Calculated properties

Crystal  Space group  Case  Theory  Remark  Result
monoclinic BaCaGeS4  P21/m  neutral Ge antisite on the Ca site, 56-atom supercell, elemental reference states  r2SCAN+SOC  doubtful: it includes the strain energy of another functional's geometry  formation enthalpy 4.8 eV
α-gallium(III) nitride  -  substitutional Rh impurity at the Ga site, substitution level 1/18  r2SCAN+rVV10  -  total magnetic moment per cell 2 μB; largest single-site spin moment (m_max) 1.114 μB
tetragonal MgCu2GeSe4(100) surface  I-42m  film 5.7 angstroms in thickness  PBEsol+D3  -  E_vac − E_CBM 3.4 eV
MgZn3S4  I-42m  Au substituting for Mg, 1 in 4  LDA  doubtful  total magnetic moment per cell 0.102 μB; largest single-site spin moment (m_max) 0.026 μB
hexagonal Ti5Ge3O  P63/mcm  substitutional Mn impurity at the Ti site (8-fold site), substitution level 1/20  r2SCAN  -  a-axis lattice constant 7.472 Å; c-axis length 5.179 Å; mean distance between the dopant and its 8 nearest neighbours 2.549 Å; relative variation of the volume per atom -1.329 %
WMoGe2Si2  P4/mmm  (110) surface, 4.6 Å film  HSE12s+SOC  -  WF 4.5 eV
hexagonal MgCdZnS3  P63mc  -  r2SCAN+SOC  -  effective mass of electrons 0.20 m₀
Rb2Au2SeTe  Amm2  (010) surface, 3.5 Å film  r2SCAN  doubtful: the cells may differ in a second way, such as a distortion that only some of them made, so their differences needn't come from the stated change  computed E_g^dir 1.946 eV
hexagonal Mg3YCu3  P63/m  -  PET-MAD-S 1.6 (machine-learned potential)  -  formation enthalpy -0.1 eV/atom
rhombohedral Ti3Pd2Al2  R-3m  neutral missing Al atom, 28-atom supercell, elemental reference states  r2SCAN  doubtful  formation enthalpy 3.3 eV
tetragonal NdRhSi3  I4mm  -  PBEsol+DMFT  -  largest local d moment surviving at long times in the paramagnet 0.004 μB; largest instantaneous d-shell magnetic moment 1.139 μB
hexagonal PtAs  P63/mmc  -  PBEsol  -  volume 18 Å^3/atom
FeCo3  I4/mmm  neutral O interstitial, 32-atom cell  PBEsol  doubtful  total magnetic moment per cell 56.55 μB
triclinic CdZn2HgS3Se  P1  -  HSE06  -  computed band gap 1.8 eV
orthorhombic HfTaGa  Ima2  -  LDA  -  electronic DOS in a window of about ±0.4 eV centered on the Fermi energy 0.517 states/eV per atom
rhombohedral vanadium(III) oxide  -  substitutional Mn impurity at the vanadium site, Mn doping level: 25%  HSE06  -  total magnetic moment per cell 10 μB; largest single-site spin moment (m_max) 4.368 μB